* Ge3Si3N8 [R3], (0001) biaxial strain, ε = -0.8%: LDA E_strain 2.532 meV/atom, avg. in-plane stress (+ = tension) -4.355 GPa
* cadmium zinc tin oxide CdZnSn2O6 [R3], (10-10) biaxial strain, ε = -0.75%: LDA E_strain 1.119 meV/atom, avg. in-plane stress (+ = tension) -1.732 GPa
* Hf5S2Se8 [P-3m1], +1.5% biaxial strain in the (0001) plane: PET-OMat-S+D3(BJ) (machine-learned potential) E_strain 4.755 meV/atom, avg. in-plane stress (+ = tension) 2.067 GPa
* Al2InGaO6 [P-3m1], +1.5% uniaxial strain along [0001]: CHGNet 0.3.0 (machine-learned potential) E_strain 1.863 meV/atom, uniaxial tensile stress (negative in compression) 3.501 GPa